Calculated properties

## Al₃AuNb₂ (space group No. 166)
MACE-MPA-0 (machine-learned potential) results
elastic stiffness c44: 81.55 GPa
ν (Hill average): 0.275
polycrystalline P-wave velocity: 5.918 km/s
polycrystalline transverse sound velocity: 3.299 km/s
Θ_D (elastic): 430.9 K

## AsFO (space group No. 4)
rVV10 results
volume: 16.6 Å^3/atom